Formula; Symmetry; System; Method; Result
TaNbC2; P63/mmc; (10-11) surface; r²SCAN; surface energy 2.53 J/m²
CuGe2O5; Pmc21; -; HSE06; volume 14.2 Å³ per atom
Cs5F28OReTa4; P1; -; r²SCAN+rVV10; bulk modulus 18 GPa
Na7Sr8Mg9; P-3m1; -; r²SCAN, quasi-harmonic to first order; "mean linear thermal expansion at 300 K by r2SCAN 27.5 10⁻⁶/K; mean Grüneisen parameter at 300 K by r2SCAN 1.21; thermal pressure coefficient at 300 K by r2SCAN 1.38 MPa/K"
Ca3Hg3Sb4; Cmc21; -; r²SCAN; "free path beyond which half of the heat is carried at 300 K by the Boltzmann equation in r2SCAN 13.6 nm; share of the heat-carrying phonons' scattering that is by four-phonon collisions at 300 K by the Boltzmann equation in r2SCAN 22.3 %"
ordered Cd0.5Zn0.5Se; I-42d; carriers: both; HSE06 with spin-orbit coupling where it matters, averaged at 300 K; mean hole mass in HSE06 0.67 mₑ
AuInSiTe4; I-4; -; HSE06; calculated least direct gap 1.54 eV
HfO6Pb2Ti; P21/c; gap: HSE06, wavelength: 532, thickness: 500; r²SCAN with independent particles and HSE06's gap, at 532 nm; "refractive index at 532 nm, if that lies below the direct gap 2.53; birefringence at 532 nm, if that lies below the direct gap 0.042"
CuO2Pd; I4122; -; r²SCAN+U; "density 7.22 g/cm³; energy above competing phases -25 meV/atom"
Cu2MgMn3O8; R-3m; -; r²SCAN+U; volume 10.2 Å³ per atom
AlLiNi2; I4/mmm; -; r²SCAN; net moment 0.00 μB per atom
Al2InSb3; Cmc21; (310)-oriented surface; r²SCAN+rVV10; surface energy 0.60 J/m²
B8Hf3PbTi2; P-6m2; -; r²SCAN; energy of formation -0.92 eV per atom
BiInS3; Pnma; -; r²SCAN; energy of formation -0.60 eV per atom
CaB3O5(OH); Pna21; -; r²SCAN, without spin-orbit coupling, over all directions; mean electron mass 0.68 electron masses
O8Rb3TlZn6; P21; -; r²SCAN; net moment 0.00 μB per atom